Crystal  Symmetry  Case  Method  Remark  Result
amorphous ternary oxide containing indium and zinc in a mole ratio of 1 to 5  -  O atom (bonded to 2 In and 2 Zn; 3.91 Å from the defect) at an O vacancy (charge +2; the missing O was bonded to 4 Zn; nearest metals Zn at 2.0 Å, Zn at 2.1 Å, Zn at 2.3 Å, Zn at 2.5 Å and Zn at 3.3 Å)  r2SCAN  not checked against measurements; a learned potential made the glass; includes a lasting rearrangement of the glass; without the cell's charged background, about 0.2 eV higher per unit of positive charge; with the core hole its sign may differ  initial-state O 1s core-level binding energy shift relative to the O average in the defect-free film 0.11 eV; initial-state O 1s core-level binding energy shift relative to the same atom in the defect-free structure -0.55 eV
reaction SiCl4* → SiCl3* + Cl* on Si-terminated IrSi(011) (axes b < a < c) precovered with 5.1 F per nm²  -  1.57 nm² cell  optB88-vdW//rev-vdW-DF2  the same calculation in rev-vdW-DF2 missed its lab check on clean surfaces' barriers; the barrier may be too high, as the path starts above the reactants' lowest state; the surface itself rearranges; the layer rearranges into a higher form than its reference, and a lower one may exist  E_a from the adsorbed reactant 1.95 eV; transition-state energy referenced to the vapor-phase reactant 1.32 eV; difference in gas-referenced transition-state energy between the covered and clean surfaces (covered − clean) 0.98 eV
an adlayer of N(CH3)3 on Al/Cu-terminated η2-CuAl(001) (axes b < c < a)  -  1.23 nm² cell  RPBE//rev-vdW-DF2  not checked against measurements  average chemisorption or physisorption energy per adsorbate at 0.8 per nm², negative if bound -0.41 eV; average chemisorption or physisorption energy per adsorbate at 1.6 per nm², negative if bound -0.32 eV; average chemisorption or physisorption energy per adsorbate at 2.4 per nm², negative if bound -0.17 eV
unsupported 6-cation-layer slab model of the rutile (P42/mnm) TiO2 (110) surface  -  2×1 cell, bare, doped with 2 Sc for Ti and 1 O vacancy per 38 Å² cell, dopants in the outermost cation layer  PBEsol on r2SCAN+rVV10 geometries  the same calculation in r2SCAN+rVV10 missed its lab check  scandium segregation energy relative to the mid-slab position, negative values favorable -0.301 eV per Sc
polar orthorhombic Hf0.5Zr0.5O2 (space group Pca2_1) with 6.25% of the cations replaced by Sc and 3.12% of the anions replaced by H  -  stress-free, one quasi-random Hf15Zr15Sc2O62H2 cell, uniform polarization reversal with the polar and spacer layers swapping roles  r2SCAN+rVV10  not checked against measurements; another path to the same state is lower  ferroelectric switching barrier 107.6 meV per formula unit
wurtzite GaN  P63mc  Au on Ga's site, charge 0, spin 1, about Cs symmetry  DD-PBE0 on HSE06 geometries  the ground state is unsure  sum of Au atomic spin populations 0.62 electrons; sum of Ga atomic spin populations 0.04 electrons; sum of N atomic spin populations 1.34 electrons
TiN  Fm-3m, No. 225  ordered substitutional alloy with P occupying 1/8 of the N sites, neutral Ti8N7P cell of symmetry Fm-3m, in tension along [100], other stresses relaxed  r2SCAN  -  d(Ti–N) of the most stretched bond at tensile strain ε = 12.5% 2.257 Å; d(Ti–N) of the most stretched bond at tensile strain ε = 15% 2.323 Å; d(Ti–N) of the most stretched bond at tensile strain ε = 17.5% 2.383 Å; d(Ti–N) of the most stretched bond at tensile strain ε = 20% 2.434 Å
an extra K atom in amorphous Ru50Zr50  -  relaxed from the largest voids, mean over sites  RPBE on r2SCAN geometries  the same calculation in r2SCAN missed its lab check; a learned potential made the glass; single hops understate the barrier to diffusion  activation energy of the lowest-barrier elementary jump 1.07 eV